DFT results

r2SCAN meta-GGA predicts that double perovskite Ba2ScSbO6 (temp. 600 K) has a median free path (heat carriers) of 28 nm, a median speed (heat carriers) of 3.2 km/s and a median lifetime (heat carriers) of 6.5 ps. HSE06 + SOC predicts that holes in Mg2CdZnSe4 (space group I-42m) has a highest power factor over relaxation time (300 K) of 8.4 ×10¹⁰ W/(m K² s), a highest power factor over relaxation time (600 K) of 27 ×10¹⁰ W/(m K² s) and a highest power factor over relaxation time (900 K) of 48 ×10¹⁰ W/(m K² s). r2SCAN meta-GGA predicts that tetragonal Zr2Pd2InSb (space group I-42d) (temp. 600 K) has a median free path (heat carriers) of 35 nm, a median speed (heat carriers) of 2.5 km/s and a median lifetime (heat carriers) of 10 ps. r²SCAN + SOC predicts that electrons in La2Si2O7 (space group C2/m) has a Seebeck coefficient at 900 K (doping 1e+18 per cm³) of -629 μV/K, a Seebeck coefficient at 900 K (doping 1e+19 per cm³) of -432 μV/K, a Seebeck coefficient at 900 K (doping 1e+20 per cm³) of -244 μV/K and a Seebeck coefficient at 900 K (doping 1e+21 per cm³) of -106 μV/K. r²SCAN+rVV10 gives orthorhombic Cu3TaTe2Se2 (space group Cmm2) (temp. 600 K) a cubic forces at classical thermal displacements percent of harmonic of 27, a four phonon percent of heat carrying phonons scattering of 13 and a tunnelling percent of conductivity of 4. r2SCAN meta-GGA predicts that orthorhombic CaSnO3 has a percent change of axes for 1 percent of volume (a) of 0.28, a percent change of axes for 1 percent of volume (b) of 0.36 and a percent change of axes for 1 percent of volume (c) of 0.36. r²SCAN+rVV10 predicts that orthorhombic Cu2CdSiTe2Se2 (space group Fmm2) has a rms displacement at 298 K (Si, a) of 0.102 Å, a rms displacement at 298 K (Si, b) of 0.098 Å, a rms displacement at 298 K (Si, c) of 0.099 Å, a rms displacement at 298 K (Te, a) of 0.115 Å, a rms displacement at 298 K (Te, b) of 0.103 Å and a rms displacement at 298 K (Te, c) of 0.109 Å. r2SCAN meta-GGA predicts that monoclinic Ca2AsPO7 (space group Cm) has a largest shear thickness coupling k2 of 4.4 %, a largest clamped film e31f of 0.54 C/m² and a largest harvesting figure of 4.1 GPa. r2SCAN meta-GGA gives rhombohedral ordered Rb0.375K0.625H (space group R-3m) (temp. 300 K) a lattice thermal conductivity (a) of 2.1 W/(m K), a lattice thermal conductivity (b) of 2.1 W/(m K) and a lattice thermal conductivity (c) of 2.1 W/(m K). r²SCAN and HSE06 predicts that orthorhombic In2IrO6 (space group Pnnm) has a strongest infrared line of 575 cm-1, a strongest infrared line's intensity of 1822 km/mol, a total infrared intensity of 10598 km/mol and a highest polar longitudinal frequency of 749 cm-1. HSE06 + SOC gives holes in hexagonal AuAlS2 (space group P63/mmc) a Seebeck coefficient at 300 K (doping 1e+18 per cm³) of 616 μV/K, a Seebeck coefficient at 300 K (doping 1e+19 per cm³) of 418 μV/K, a Seebeck coefficient at 300 K (doping 1e+20 per cm³) of 225 μV/K and a Seebeck coefficient at 300 K (doping 1e+21 per cm³) of 82 μV/K. r²SCAN + SOC predicts that monoclinic BiAsTe3 (space group P21/m) (remark: The undoped crystal's own electrons and holes change the coefficient by 10 μV/K or more up to 10¹⁸ per cm³ at 300 K, up to 10²⁰ at 600 K and up to 10²⁰ at 900 K, and the second set's often at heavier doping and lower temperature too. Those values, of which some even have their sign reversed, hang on the gap, and on giving electrons and holes the same relaxation time. r2SCAN usually makes a gap too narrow. HSE06 gives these bands a gap of 0.40 eV) has a undoped conductivity over relaxation time (third, 300 K) of 0.012 ×10¹⁸ per Ω m s, a undoped conductivity over relaxation time (third, 600 K) of 0.50 ×10¹⁸ per Ω m s and a undoped conductivity over relaxation time (third, 900 K) of 2.0 ×10¹⁸ per Ω m s. r²SCAN + SOC predicts that free carriers (electrons) in monoclinic LaAl3O6 (space group C2/c) has a Seebeck coefficient at 300 K (doping 1e+18 per cm³) of -399 μV/K, a Seebeck coefficient at 300 K (doping 1e+19 per cm³) of -209 μV/K and a Seebeck coefficient at 300 K (doping 1e+20 per cm³) of -66 μV/K. r²SCAN+rVV10 gives SnTe (space group R3m) an energy above hull of 0.0 meV/atom, a cohesive energy of 3.27 eV/atom, a density of 6.40 g/cm³ and a formation energy with spin-orbit coupling of -0.271 eV/atom. When SnTe (Fm-3m) is measured, the cohesive energy is 568 kJ/mol (heats of formation), the density is 6.15 g/cm³ (solid at the melting point) and the formation enthalpy is -60.7 kJ/mol (298 K). r2SCAN meta-GGA gives half-Heusler HoPtSb a largest longitudinal e of 0.40 C/m², a largest longitudinal d of 3.5 pC/N, a largest shear d of 6.1 pC/N, a size of hydrostatic d of 0.0 pC/N, a largest longitudinal g of 20.0 mV m/N and a largest thickness coupling k2 of 0.5 %. r2SCAN meta-GGA gives BaB4O7 (space group Pmn21) (remark: signs depend on the cell's orientation) an ions' part of the Pockels coefficient (r13) of -0.34 pm/V, an ions' part of the Pockels coefficient (r51) of -0.12 pm/V, an ions' part of the Pockels coefficient (r33) of -0.31 pm/V, an ions' part of the Pockels coefficient (r23) of -0.04 pm/V and an ions' part of the Pockels coefficient (r42) of -0.01 pm/V.